Calculated properties

compound & space group & case & method & result \\
\hline
YNpSb2 & P4/mmm & - & PBEsol & Poisson's ratio (Voigt–Reuss–Hill average) 0.293 \\
Co$_2$ZrSi$_2$ & #139 & Cd atom occupying a Zr lattice site, 1 in 5 & LDA & density of electronic states g(E) within roughly 0.4 eV on either side of the Fermi level 0.578 states/eV per atom \\
Y$_2$C$_3$N$_6$ & #12 & - & MACE-MPA-0 (machine-learned potential) & VRH shear modulus G 41.92 GPa; Hill-averaged Young's modulus 111.9 GPa; Poisson's ratio (Voigt–Reuss–Hill average) 0.335; longitudinal acoustic velocity (polycrystalline average) 6.982 km/s; speed of sound (shear waves, polycrystal) 3.478 km/s; Debye temperature derived from elastic moduli 494.5 K \\
Nb$_6$MoRu & #139 & Ir atom occupying a Ru lattice site, 1 in 4 & r2SCAN & a 4.569 Å; c lattice constant 13.10 Å; average distance from the dopant site to its 8 nearest neighbors 2.795 Å; relative change in volume per atom 0.117 % \\
RbNaTlBi & - & (11$\bar{2}$0) slab, about 11 Å thick (on the ordered crystal's own axes), with Li for the outermost Na & r2SCAN & electron affinity χ 2.23 eV \\
RuRh$_2$Co$_2$Al$_5$ & #8 & Fe atom occupying an Al lattice site (next to 6 Al, 3 Co, 4 Rh and 1 Ru), 1 in 15 & HSE06 & density of electronic states g(E) within roughly 0.4 eV on either side of the Fermi level 0.242 states/eV per atom; spin polarisation of the electronic states near the Fermi level 6.80 %; total spin magnetic moment of the cell 7.657 Bohr magnetons; largest local spin magnetic moment μ$_{spin}$ 3.500 Bohr magnetons \\
GeSi8C & Cm & - & HSE06 & density of electronic states g(E) within roughly 0.4 eV on either side of the Fermi level 0.031 states/eV per atom \\
(0 0 1)-oriented Ti$_3$Zn$_2$N surface & #213 & 6.8 Å film & HSE06 & density of electronic states g(E) within roughly 0.2 eV on either side of the Fermi level 0.567 states/eV per atom \\